First-principles data

DD-PBE0 on HSE06 geometries run on wurtzite AlN, Sc_Al–v_N center, charge 0, spin 1/2, about Cs symmetry, nucleus: Al with 3 N at 1.89 to 1.92 Å, 2.99 Å from the atom with the most spin, mean of 2 alike (remark: the isotropic part lacks core polarization) finished: a_iso(²⁷Al) = 195 MHz, ²⁷Al dipolar hyperfine coupling b (A∥ = a_iso + 2b) = 15.0 MHz
PBEsol on HSE06 geometries run on α-Al2O3 (R-3c), Zn_Al–H_i center, charge +2, spin 1, about C1 symmetry, nucleus: Al with 6 O at 1.82 to 2.00 Å, 3.25 Å from the atom with the most spin (remark: the isotropic part lacks core polarization) finished: a_iso(²⁷Al) = -9.66 MHz, ²⁷Al dipolar hyperfine coupling b (A∥ = a_iso + 2b) = 0.32 MHz